Within PBEsol, a (0001)-oriented alpha-quartz GeO₂ surface (13.3 Å slab) (remark: doubtful) is found to have an average nearest-neighbor distance of 1.762 Å and a shortest nearest-neighbor distance of 1.754 Å.

Within r2SCAN, the (110) surface of tetragonal LaVO4 [I41/amd] (10.5 Å film) is found to have an average nearest-neighbor distance of 1.833 Å, a distance between the top and bottom atomic planes of the slab of 9.809 Å and a shortest nearest-neighbor distance of 1.693 Å.

The (0001) surface of Te [P3121] (4.0 Å film) was studied in r2SCAN, where its average nearest-neighbor distance equals 2.581 Å, its distance between the top and bottom atomic planes of the slab equals 1.300 Å and its shortest nearest-neighbor distance equals 2.581 Å.

A freestanding sheet of Sb₂Se₃ [No. 62] (1-layer) was studied in PBE+D3(BJ), where its average nearest-neighbor distance equals 2.710 Å, its vertical distance between the top and bottom atoms equals 6.187 Å, its a-axis length equals 3.991 Å and its b lattice parameter equals 9.811 Å.

a (010)-oriented NiPtSi₂ surface [No. 26] (11.7 Å slab) was studied in PBE, where its average nearest-neighbor distance equals 2.335 Å, its distance between the top and bottom atomic planes of the slab equals 10.41 Å and its shortest nearest-neighbor distance equals 2.285 Å.

a (101)-oriented CuTh₂ surface [No. 140] (6.7 Å slab) was studied in r2SCAN, where its average nearest-neighbor distance equals 2.879 Å, its distance between the top and bottom atomic planes of the slab equals 5.003 Å and its shortest nearest-neighbor distance equals 2.776 Å.

Within PBE, a (100)-oriented slab of CuAu₂Pt₃ (thickness: approx. 9 Å, indexing: ordered cell, substitution: In for outermost Au) is found to have an average nearest-neighbor distance of 2.688 Å, a vertical distance between the top and bottom atoms of 7.500 Å and a distance from a substituted site to the nearest host atom in the film of 2.833 Å.

a (101̄0)-oriented MoTaN₂ surface [No. 164] (5.0 Å slab) was studied in PBEsol, where its average nearest-neighbor distance equals 2.107 Å, its distance between the top and bottom atomic planes of the slab equals 3.749 Å and its shortest nearest-neighbor distance equals 2.096 Å.

Within PBE, a (100)-oriented TiYSi surface [No. 129] (4.0 Å slab) is found to have an average nearest-neighbor distance of 2.671 Å, a distance between the top and bottom atomic planes of the slab of 2.167 Å and a shortest nearest-neighbor distance of 2.604 Å.

A sheet of SnHgSe2 [Cm] (4 layers) was studied in PBE+D3(BJ), where its average nearest-neighbor distance equals 2.651 Å, its vertical distance between the top and bottom atoms equals 16.98 Å and its average layer-to-layer distance equals 4.556 Å.

Within PBEsol, a (001)-oriented alpha-VNaO₃ surface (11.1 Å slab) is found to have an average nearest-neighbor distance of 1.812 Å, a distance between the top and bottom atomic planes of the slab of 9.950 Å and a shortest nearest-neighbor distance of 1.625 Å.

A (110)-oriented slab of ZnTe (~9 Å thick, outermost Te replaced by Se) was studied in PBE, where its average nearest-neighbor distance equals 2.512 Å, its vertical distance between the top and bottom atoms equals 6.445 Å and its distance from a substituted site to the nearest host atom in the film equals 2.459 Å.

Within PBEsol, the (11-20) surface of InGaNSb [P3m1] (7.8 Å film) is found to have an average nearest-neighbor distance of 2.132 Å, a distance between the top and bottom atomic planes of the slab of 7.337 Å and a shortest nearest-neighbor distance of 1.848 Å.

a (100)-oriented ordered Sn₀.₆Ge₀.₄ surface [No. 127] (8.0 Å slab) was studied in PBE, where its average nearest-neighbor distance equals 2.842 Å, its distance between the top and bottom atomic planes of the slab equals 6.651 Å and its shortest nearest-neighbor distance equals 2.752 Å.

a (001)-oriented KI surface [No. 225] (18.0 Å slab) was studied in PBE, where its average nearest-neighbor distance equals 3.568 Å, its distance between the top and bottom atomic planes of the slab equals 14.46 Å and its shortest nearest-neighbor distance equals 3.530 Å.

The (001) face of VO₂(R) (5.7 Å slab) was studied in PBE, where its average nearest-neighbor distance equals 1.779 Å, its distance between the top and bottom atomic planes of the slab equals 4.497 Å and its shortest nearest-neighbor distance equals 1.746 Å.